| crystal | space group | system | method | adsorption energy (E$_{ad}$) of an intact CH$_4$ molecule with the exchange-correlation functional employed [eV] |
|---|---|---|---|---|
| vanadium(V) oxide | No. 5 | (100)-oriented surface | r²SCAN+rVV10 | -0.13 |